We ran r²SCAN+rVV10 on Mg3NiSb [P2] and found that its net magnetization is 0.00 μB per atom.